DFT results

| Crystal | Symmetry | Case | Theory | Remark | Result |
|---|---|---|---|---|---|
| La2MnZnN | P4/mmm | neutral Zn_La, 30 atoms per supercell, pure elements as reference | DFT-LDA | doubtful: it includes the strain energy of another functional's geometry | ΔEf 3.05 eV |
| Ru2CoNi | R-3m | (11-20) facet, t_film = 5.2 Å | HSE | - | mean density of states in a window of roughly ±0.2 eV centred on EF 0.436 states/eV per atom; spin polarization near the Fermi level 0.24 %; maximum atom-resolved spin moment 2.232 Bohr magnetons |